DFT results

crystal, symmetry, case, theory, remark, result
InGaZnO4, P2/m, "Al–F defect pair (Al_{Ga}–F_{i}), Ga and Zn ordered in rows, charge 0, spin 1/2, about C1 symmetry, nucleus: Ga with 4 O at 1.83 to 1.87 Å, 1.83 Å from the atom with the most spin", DD-PBE0 on HSE06 geometries, -, nuclear quadrupole coupling constant (NQCC) of gallium-69 -16.3 MHz; integrated spin magnetization in the atom's Voronoi volume -0.009 electrons
α-quartz SiO2, -, "Hf–vacancy defect pair (Hf_{Si}–V_{O}), charge state -1, total spin 1/2, approximate point group C1", HSE06 hybrid DFT, "a lower, rearranged state exists", total spin population on the Hf atoms 0.54 electrons; total spin population on the O atoms 0.27 electrons; total spin population on the Si atoms 0.19 electrons